First-principles data

## (100)-oriented NaZn2Ga2 surface in I4/mmm, #139, 5.9 Å slab
GGA-PBEsol results
density of states within about 0.2 eV of the Fermi level: 0.413 states/eV per atom

## delafossite PdCoO2 in R-3m
DFT-LDA results
remark: doubtful
density of states within about 0.2 eV of the Fermi level: 0.160 states/eV per atom
mean Fermi velocity: 5.199 10⁵ m/s

## ZrTa4C5 in C2/m
r²SCAN results
density of states within about 0.2 eV of the Fermi level: 0.265 states/eV per atom

## chromium monosilicide (CrSi) in P6_3/mmc, #194, (11-20)-oriented surface, 4.2 Å slab
GGA-PBE results
remark: doubtful
density of states within about 0.2 eV of the Fermi level: 0.377 states/eV per atom
spin polarisation near the Fermi level: 7.07 %

## Co2AsSb in Cm, (010) surface, 16.4 Å film
GGA-PBEsol results
density of states within about 0.2 eV of the Fermi level: 0.733 states/eV per atom

## Zr2Fe in I4/mcm
GGA-PBEsol results
density of states within about 0.2 eV of the Fermi level: 1.007 states/eV per atom

## (010)-oriented ordered Ta0.25Nb0.75Ru surface in Cmmm, #65, 11.9 Å slab
GGA-PBEsol results
density of states within about 0.2 eV of the Fermi level: 0.872 states/eV per atom

## Sc2Pt3Si2 in Pbam, (010) surface, 8.7 Å film
r²SCAN results
density of states within about 0.2 eV of the Fermi level: 0.455 states/eV per atom

## white tin (tin)
r²SCAN+rVV10 results
density of states within about 0.2 eV of the Fermi level: 0.437 states/eV per atom
mean Fermi velocity: 13.35 10⁵ m/s

## GeP3 in R-3m, (10-11) surface, 15.4 Å film
GGA-PBE results
density of states within about 0.2 eV of the Fermi level: 0.206 states/eV per atom

## ZrTaSnS6 in Cm, #8
DFT-LDA results
density of states within about 0.2 eV of the Fermi level: 0.246 states/eV per atom

## (010)-oriented Ti3CoPd2Ge3 surface in Amm2, #38, 5.7 Å slab
r²SCAN results
density of states within about 0.2 eV of the Fermi level: 0.793 states/eV per atom

## Ag in Fm-3m, (110) surface, 11.7 Å film
SCC-DFTB (tight binding) results
density of states within about 0.2 eV of the Fermi level: 0.379 states/eV per atom

## (110)-oriented CoNi surface in P4/mmm, #123, 3.5 Å slab
LDA (VWN) results
density of states within about 0.2 eV of the Fermi level: 1.690 states/eV per atom
spin polarisation near the Fermi level: -73.63 %
largest spin moment on one atom: 1.789 μB

## TiW in Cmmm, #65
GGA-PBEsol results
density of states within about 0.2 eV of the Fermi level: 1.344 states/eV per atom
mean Fermi velocity: 4.212 10⁵ m/s

## nickel (Ni), (001)-oriented surface, 10.4 Å slab
rSCAN results
density of states within about 0.2 eV of the Fermi level: 1.228 states/eV per atom
spin polarisation near the Fermi level: -77.80 %
largest spin moment on one atom: 0.880 μB

## (100)-oriented MnP-type nickel germanide surface, 8.1 Å slab
DFT-LDA results
density of states within about 0.2 eV of the Fermi level: 0.564 states/eV per atom

## niobium mononitride (NbN), film with its surfaces parallel to the (11-20) planes, ca. 9 Å thick, outermost niobium exchanged for hafnium
GGA-PBEsol results
density of states within about 0.2 eV of the Fermi level: 0.535 states/eV per atom

## (010)-oriented InSn surface in Cmme, #67, 6.9 Å slab
r²SCAN results
remark: doubtful
density of states within about 0.2 eV of the Fermi level: 0.365 states/eV per atom

## (10-10)-oriented α-nickel monosulfide surface in P6_3/mmc, #194, 8.8 Å slab
GGA-PBEsol results
density of states within about 0.2 eV of the Fermi level: 0.698 states/eV per atom

## ZrCuSiAs in P4/nmm
r²SCAN results
density of states within about 0.2 eV of the Fermi level: 0.169 states/eV per atom

## scandium phosphide (ScP), film with its surfaces parallel to the (001) planes, ca. 11 Å thick, outermost scandium exchanged for yttrium
DFT-LDA results
density of states within about 0.2 eV of the Fermi level: 0.139 states/eV per atom

## HfZrTiSe6 in R3, #146, two-dimensional crystal, layer count 2
DFT-LDA results
remark: doubtful
density of states within about 0.2 eV of the Fermi level: 0.148 states/eV per atom

## TaSnSe4 in P2/m, #10
DFT-LDA results
density of states within about 0.2 eV of the Fermi level: 0.437 states/eV per atom

## rock-salt hafnium mononitride in Fm-3m, #225
rVV10 results
density of states within about 0.2 eV of the Fermi level: 0.306 states/eV per atom
mean Fermi velocity: 10.82 10⁵ m/s

## (11-20)-oriented bismuth-I surface, 11.5 Å slab
DFT-LDA results
remark: doubtful
density of states within about 0.2 eV of the Fermi level: 0.135 states/eV per atom

## (100)-oriented LaCu2Ge2 surface in I4/mmm, #139, 8.5 Å slab
GGA-PBEsol results
density of states within about 0.2 eV of the Fermi level: 0.523 states/eV per atom

## ordered Ta0.5Nb0.5N in P-6m2, #187
GGA-PBE results
density of states within about 0.2 eV of the Fermi level: 0.185 states/eV per atom
mean Fermi velocity: 4.586 10⁵ m/s

## (110)-oriented B1 zirconium monocarbide surface, 5.0 Å slab
GGA-PBE results
density of states within about 0.2 eV of the Fermi level: 0.535 states/eV per atom

## (110)-oriented Fe2CoNi surface in P4/mmm, #123, 6.8 Å slab
vdW-DF-C09 results
density of states within about 0.2 eV of the Fermi level: 1.263 states/eV per atom
spin polarisation near the Fermi level: -26.12 %
largest spin moment on one atom: 2.811 μB

## (100)-oriented VMoGe4 surface in P2_1/m, #11, 18.9 Å slab
GGA-PBE results
density of states within about 0.2 eV of the Fermi level: 0.628 states/eV per atom

## (010)-oriented PtNiSi2 surface in Pmc2_1, #26, 17.3 Å slab
GGA-PBE results
density of states within about 0.2 eV of the Fermi level: 0.425 states/eV per atom